Within r²SCAN, Zr6Ti7B16 [Immm, orthorhombic] is found to have a volume per atom of 11 A^3/atom.